According to r²SCAN, an In atom (bonded to 4 O; 3.47 Å from the defect) at an O vacancy holding one H (charge +1; as H on metal; the missing O was bonded to 1 In, 1 Ga and 1 Zn; nearest metals Zn at 1.9 Å, In at 2.1 Å, Ga at 2.7 Å, Zn at 3.4 Å and Zn at 3.4 Å) in low-density a-InGaZnO4 model with ρ = 5.53 g·cm⁻³ (remark: not checked against measurements; a learned potential made the glass; includes a lasting rearrangement of the glass; without the cell's charged background, about 0.2 eV higher per unit of positive charge; with the core hole its sign may differ) has an initial-state chemical shift of the In 1s binding energy from its mean in the defect-free film of 0.09 eV and a change in the atom's initial-state In 1s binding energy on introducing the defect of -0.15 eV.